{"formula": "Ag2Cu2TiS4", "sg": "I-42m", "case": "Al substituting for Ti, 1 in 4", "xc": "DFT (r2SCAN)", "lattice parameter along the a axis [Å]": 5.519, "c-axis lattice parameter [Å]": 11.75, "⟨d⟩ from the doped site to its 4 NNs [Å]": 2.278, "atomic volume change ΔΩ/Ω0 [%]": 0.184}
{"formula": "Sr2SnO4", "sg": "Cmce, #64", "case": "H dopant on an O site (H_O) (4-fold site), 1 in every 16 substituted", "xc": "DFT (r2SCAN)", "lattice parameter along the a axis [Å]": 5.692, "lattice constant b [Å]": 12.75, "c-axis lattice parameter [Å]": 5.822, "⟨d⟩ from the doped site to its 2 NNs [Å]": 2.019, "atomic volume change ΔΩ/Ω0 [%]": 1.462}
{"formula": "ordered Sn0.125Ge0.125Si0.75", "sg": "Pmm2, #25", "case": "C dopant on a Ge site (C_Ge), 1 in every 4 substituted", "xc": "DFT (r2SCAN)", "lattice parameter along the a axis [Å]": 3.904, "lattice constant b [Å]": 3.910, "c-axis lattice parameter [Å]": 11.09, "⟨d⟩ from the doped site to its 4 NNs [Å]": 2.030, "atomic volume change ΔΩ/Ω0 [%]": -4.004}
{"formula": "Cs2RuCl6", "sg": "Fm-3m", "case": "Sr substituting for Cs, 1 in 8", "xc": "DFT (r2SCAN)", "lattice parameter along the a axis [Å]": 10.21, "⟨d⟩ from the doped site to its 12 NNs [Å]": 3.454, "atomic volume change ΔΩ/Ω0 [%]": -2.171}
{"formula": "BaGeAs2O8", "sg": "C2/m, #12", "xc": "hybrid DFT (HSE06)", "lattice parameter along the a axis [Å]": 8.187, "lattice constant b [Å]": 5.315, "c-axis lattice parameter [Å]": 7.839}
{"formula": "LiSc2NbN4", "sg": "Fmm2", "case": "C substituting for N (next to 1 Li, 1 Nb and 4 Sc), 1 in 16", "xc": "DFT (r2SCAN)", "lattice parameter along the a axis [Å]": 6.228, "lattice constant b [Å]": 9.069, "c-axis lattice parameter [Å]": 6.225, "⟨d⟩ from the doped site to its 6 NNs [Å]": 2.234, "atomic volume change ΔΩ/Ω0 [%]": 0.545}
{"formula": "Ga4NPAs2", "sg": "Pmm2, #25", "case": "S dopant on a P site (S_P), 1 in every 4 substituted", "xc": "DFT (r2SCAN)", "lattice parameter along the a axis [Å]": 3.790, "lattice constant b [Å]": 7.617, "c-axis lattice parameter [Å]": 5.254, "⟨d⟩ from the doped site to its 4 NNs [Å]": 2.491, "atomic volume change ΔΩ/Ω0 [%]": 0.600}
{"formula": "Mo4S3Te5", "sg": "P1", "case": "Se substituting for S (site 1 of 3), 1 in 6", "xc": "r2SCAN+rVV10", "lattice parameter along the a axis [Å]": 3.409, "lattice constant b [Å]": 5.895, "c-axis lattice parameter [Å]": 14.12, "⟨d⟩ from the doped site to its 3 NNs [Å]": 2.566, "atomic volume change ΔΩ/Ω0 [%]": 0.778}
{"formula": "Cd3Zn2S2Te3", "sg": "Imm2, #44", "xc": "hybrid DFT (HSE06)", "lattice parameter along the a axis [Å]": 4.331, "lattice constant b [Å]": 4.332, "c-axis lattice parameter [Å]": 30.41, "crystallographic density Dx [g/cc]": 5.327, "average nearest-neighbour interatomic distance [Å]": 2.601, "shortest interatomic distance [Å]": 2.436}
{"formula": "HfV2MoO10", "sg": "Pmn21, #31", "case": "Ga dopant on a Hf site (Ga_Hf), 1 in every 4 substituted", "xc": "hybrid DFT (HSE06)", "lattice parameter along the a axis [Å]": 5.560, "lattice constant b [Å]": 11.85, "c-axis lattice parameter [Å]": 7.011, "⟨d⟩ from the doped site to its 6 NNs [Å]": 1.962, "atomic volume change ΔΩ/Ω0 [%]": -1.331}
{"formula": "UNi4Zn", "sg": "F-43m, #216", "case": "Ga dopant on a Zn site (Ga_Zn), 1 in every 4 substituted", "xc": "DFT (r2SCAN)", "lattice parameter along the a axis [Å]": 6.798, "⟨d⟩ from the doped site to its 16 NNs [Å]": 2.853, "atomic volume change ΔΩ/Ω0 [%]": 0.273}
{"formula": "YCuSTe", "sg": "P21/c, #14", "xc": "hybrid DFT (HSE06)", "lattice parameter along the a axis [Å]": 6.330, "lattice constant b [Å]": 7.410, "c-axis lattice parameter [Å]": 7.393, "crystallographic density Dx [g/cc]": 5.989, "average nearest-neighbour interatomic distance [Å]": 2.491, "conventional unit cell angle β [deg]": 93.41}
{"formula": "Heusler Co2MnGa", "case": "Al dopant on a Co site (Al_Co), 1 in every 16 substituted", "xc": "DFT (PBEsol)", "lattice parameter along the a axis [Å]": 5.659, "⟨d⟩ from the doped site to its 8 NNs [Å]": 2.511, "atomic volume change ΔΩ/Ω0 [%]": 1.363}
{"formula": "VSnO4", "sg": "Cmmm, #65", "xc": "hybrid DFT (HSE06)", "lattice parameter along the a axis [Å]": 6.456, "lattice constant b [Å]": 6.506, "c-axis lattice parameter [Å]": 3.089, "crystallographic density Dx [g/cc]": 5.981, "average nearest-neighbour interatomic distance [Å]": 1.936, "mean V–neighbor distance (6 nearest neighbors) [Å]": 1.935}
{"formula": "BaCu2Al3", "sg": "P6/mmm", "case": "Li substituting for Cu, 1 in 12", "xc": "DFT (r2SCAN)", "lattice parameter along the a axis [Å]": 5.652, "c-axis lattice parameter [Å]": 4.196, "⟨d⟩ from the doped site to its 6 NNs [Å]": 2.741, "atomic volume change ΔΩ/Ω0 [%]": 0.907}
{"formula": "Ta8Pt", "sg": "Fmmm", "xc": "DFT (r2SCAN)", "lattice parameter along the a axis [Å]": 4.667, "lattice constant b [Å]": 9.901, "c-axis lattice parameter [Å]": 13.69, "crystallographic density Dx [g/cc]": 17.24, "average nearest-neighbour interatomic distance [Å]": 2.809, "shortest interatomic distance [Å]": 2.803}
{"formula": "Ti6ZnGa", "sg": "Pm-3, #200", "xc": "DFT (r2SCAN)", "lattice parameter along the a axis [Å]": 5.046, "crystallographic density Dx [g/cc]": 5.458, "average nearest-neighbour interatomic distance [Å]": 2.589, "mean Ga–neighbor distance (12 nearest neighbors) [Å]": 2.823}
{"formula": "Sc2InSe", "sg": "R-3m, #166", "xc": "DFT (r2SCAN)", "lattice parameter along the a axis [Å]": 3.692, "c-axis lattice parameter [Å]": 22.85, "crystallographic density Dx [g/cc]": 5.239, "average nearest-neighbour interatomic distance [Å]": 2.781, "mean In–neighbor distance (6 nearest neighbors) [Å]": 3.033}
{"formula": "Sr5BiAs2", "sg": "Fmmm, #69", "case": "Si dopant on an As site (Si_As), 1 in every 8 substituted", "xc": "DFT (r2SCAN)", "lattice parameter along the a axis [Å]": 12.15, "lattice constant b [Å]": 12.21, "c-axis lattice parameter [Å]": 14.88, "⟨d⟩ from the doped site to its 8 NNs [Å]": 3.211, "atomic volume change ΔΩ/Ω0 [%]": 0.256}
{"formula": "MnGa5", "sg": "I4/mcm, #140", "case": "In dopant on a Ga site (In_Ga) (9-fold site), 1 in every 20 substituted", "xc": "DFT (r2SCAN)", "lattice parameter along the a axis [Å]": 6.478, "c-axis lattice parameter [Å]": 9.769, "⟨d⟩ from the doped site to its 9 NNs [Å]": 2.897, "atomic volume change ΔΩ/Ω0 [%]": 2.010}
{"formula": "MnFe3PdNi", "sg": "Pm, #6", "case": "Co dopant on a Pd site (Co_Pd), 1 in every 6 substituted", "xc": "DFT (r2SCAN)", "lattice parameter along the a axis [Å]": 4.586, "lattice constant b [Å]": 2.635, "c-axis lattice parameter [Å]": 6.313, "⟨d⟩ from the doped site to its 12 NNs [Å]": 2.591, "atomic volume change ΔΩ/Ω0 [%]": -1.066}
{"formula": "MoFe2Pt3", "sg": "P4/mmm, #123", "xc": "DFT (r2SCAN)", "lattice parameter along the a axis [Å]": 2.730, "c-axis lattice parameter [Å]": 11.55, "crystallographic density Dx [g/cc]": 15.30, "average nearest-neighbour interatomic distance [Å]": 2.702, "mean Mo–neighbor distance (12 nearest neighbors) [Å]": 2.761}
{"formula": "La2CoAlO6", "sg": "R-3, #148", "case": "Zn dopant on a Co site (Zn_Co), 1 in every 4 substituted", "xc": "DFT (r2SCAN)", "lattice parameter along the a axis [Å]": 5.478, "c-axis lattice parameter [Å]": 13.20, "⟨d⟩ from the doped site to its 6 NNs [Å]": 2.062, "atomic volume change ΔΩ/Ω0 [%]": 4.771}
{"formula": "Mg3Zn8Al", "sg": "R3m, #160", "xc": "DFT (r2SCAN)", "lattice parameter along the a axis [Å]": 5.132, "c-axis lattice parameter [Å]": 24.99}